## MgB2ON2 (Cmc21, No. 36)
r²SCAN results
E_f: -1.61 eV per atom

## K2LiAlF6 (P63mc, No. 186)
GGA-PBE results
E_f: -3.19 eV per atom

## KLu2F7 (P4/mbm)
r2SCAN+rVV10 results
calculated VBM–CBM gap: 6.60 eV

## CsPbHfF7 (C2/c)
GGA-PBE results
net spin moment: 0.00 μ_B/atom

## MgVO2 (I41/amd, No. 141), start: r²SCAN
G0W0@r2SCAN results
Eg (G0W0/r2SCAN): 2.63 eV
G0W0/r2SCAN lowest spin-allowed direct bandgap: 3.37 eV
exchange splitting of the conduction band minimum from G0W0 on top of r2SCAN: 0.00 eV
VBM spin splitting from G0W0 with an r2SCAN starting point: 0.00 eV

## Sr2LaFe3O9 (P-3m1, No. 164)
r²SCAN results
mean atomic volume: 11.5 Å3/atom

## Zr2I3Br (Cm, No. 8)
HSE results
calculated Eg^dir: 0.74 eV

## SrCaAs (I4/mmm, No. 139)
r2SCANh results
E_f: -1.17 eV per atom